Calculated properties

Calculations on FeCd2GeO4 (space group P1) with r2SCAN+U yield a calculated lowest direct bandgap of 1.55 eV.
With HSE06, we obtain for Bi2AgCeLi2 (space group P-3m1) a calculated lowest direct bandgap of 0.60 eV.
Calculations on defect chalcopyrite cobalt thiogallate with HSE06 yield a calculated lowest direct bandgap of 3.26 eV.
Calculations on Li6H4O (space group Cmcm) with HSE06 yield a calculated lowest direct bandgap of 4.93 eV and a calculated band gap including spin-orbit coupling of 4.80 eV.